Computed values

DFT-PBEsol predicts that spinel Y2CdS4 (Fd-3m) (at 0.5 GPa) has a hole effective mass m_h* harmonically averaged over directions of 0.484 m₀.

DFT-PBE gives Pt2PdNiSi4 (Pm) a mean atomic volume of 14.5 A^3/atom.

rSCAN gives Fe2Ni (P-3m1) a density of states within about 0.2 eV of the Fermi energy of 0.922 states/eV per atom, a mean magnitude of the group velocity on the Fermi surface of 3.213 10⁵ m/s, a degree of spin polarisation around E_F of -71.04 % and a maximum spin magnetic moment on a single atom of 2.855 μ_B.

vdW-DF predicts that HfPdSe4 (P2/m, no. 10) has a density of states within about 0.2 eV of the Fermi energy of 0.227 states/eV per atom.

DFT-PBEsol predicts that WMoRu6 (P-6m2, no. 187) (-1% (0001) biaxial strain) has an out-of-plane strain normal to (0001) of 0.634 %.

PBE+D3(BJ) gives an isolated sheet of GaTe (uniaxially strained in-plane by +2%, normal to a shortest lattice vector) an EA of 3.88 eV.

DFT (r2SCAN) gives CrSbCo2O6 (Cmcm, no. 63) a maximum spin magnetic moment on a single atom of 2.650 μ_B.

DFT-PBE predicts that C49 TiSi2 (Cmcm, no. 63) (under uniaxial strain of -3% in the [010] direction) has a calculated energy band gap of 0.00 eV. Experimentally, unstrained TiSi2 (C49, Cmcm) has a band gap of 0 eV (metallic, no gap).

mBJ predicts that Li2Al2Se3Te (C2) has a calculated energy band gap of 3.62 eV.

PET-OMat-S (machine-learned potential) predicts that TiFe6Si6 (P6/mmm) (remark: without LO-TO splitting) has a highest Γ-point phonon frequency of 477 cm⁻¹.

GFN1-xTB (tight binding) predicts that SnGe6Si (P3m1) (+3% uniaxial strain along [0001]) has a mean atomic volume of 25.3 A^3/atom.

HSE06@PBE gives SnZnO2 (P2_1/m, no. 11) a calculated energy band gap of 1.78 eV.